Computed values

## low-density non-crystalline InGaZnO<sub>4</sub> (mass density 5.24 g/cm³), O atom (neighbours Ga at 1.85 Å (which has 4 O), Ga at 1.93 Å (5 O), Zn at 2.12 Å (4 O), In at 2.25 Å (6 O); 3.6 Å from the defect) at an O vacancy (charge 0; the missing O was bonded to 2 In and 1 Ga; nearest metals In at 1.7 Å, In at 1.8 Å, Ga at 2.2 Å, Ga at 2.9 Å and In at 3.4 Å)
r²SCAN with a full core hole results
remark: such values missed their lab check; a learned potential made the glass
E<sub>onset</sub>(with defect) − E<sub>onset</sub>(without defect) for the same atom's O K-edge absorption: -0.30 eV
O K-edge XANES centroid shift (same atom, with defect minus without): 0.35 eV